Q: What does MEAM (force field) give for L10 FeNi in P4/mmm (remark: doubtful: the cell and its end members may not have kept one structure)?
A: The enthalpy of mixing ΔH_mix with respect to pure Fm-3m iron and Fm-3m nickel is -83.61 meV per atom.